DFT results

atomic H adsorbed on Si(111), with one CH3 on each top Si atom, coverage of 0.87 × 10¹⁴ cm⁻² / r2SCAN+rVV10 (remark: the gap nearly closes, so it's sensitive to the cell and method; at best metastable, as a reacted form is lower in r2SCAN+rVV10; a bond of the surface opens) / vacuum level shift on adsorption: -0.09 eV / magnitude of the adsorbate's Hirshfeld spin moment: 0.03 μB
C2H2 adsorbed on hydroxylated monoclinic ZrO2(-111) with 4.5 × 10¹⁴ bridging OH per cm², molecular adsorption, coverage 0.75 nm⁻² / r2SCAN+rVV10 (remark: a bond of the surface opens) / vacuum level shift on adsorption: 0.00 eV
C2H2 on clean α-Al2O3(0001), molecular adsorption, coverage 0.73 nm⁻² / r2SCAN+rVV10 / vacuum level shift on adsorption: 0.26 eV
adsorbed Si2H6 on a bare monoclinic HfO2 (-111) surface, molecular adsorption, coverage 0.76 nm⁻² / r2SCAN+rVV10 (remark: at best metastable, as a reacted form is lower in r2SCAN+rVV10) / vacuum level shift on adsorption: 0.20 eV
Si2H6 on the (0001) face of β-Si3N4 with surface densities of 6.0 nm⁻² F and 6.0 nm⁻² NH, molecular adsorption, coverage 0.67 nm⁻² / r2SCAN+rVV10 / vacuum level shift on adsorption: -0.09 eV
clean MgO(100) with adsorbed Si2H6, molecular adsorption, coverage 0.71 nm⁻² / r2SCAN+rVV10 / vacuum level shift on adsorption: -0.05 eV
Si2H6 on hydroxylated wurtzite ZnO (10-10) with 3.0 on-top OH, 3.0 bridging OH and 3.0 co-adsorbed H2O molecules per nm², molecular adsorption, coverage 0.75 nm⁻² / r2SCAN+rVV10 / vacuum level shift on adsorption: 0.00 eV
Si2H6 adsorbed on bare amorphous InGaZnO4, coverage 0.86 per nm², intact / r2SCAN+rVV10 (remark: one small patch, and a learned potential made the glass; at best metastable, as a reacted form is lower in r2SCAN+rVV10) / vacuum level shift on adsorption: -0.29 eV